| Formula | Space group | Method | ΔE$_{f}$ [eV/atom] |
|---|---|---|---|
| Sr3Cu2Sc2O5S2 | I4/mmm | r2SCAN+rVV10 | -2.7 |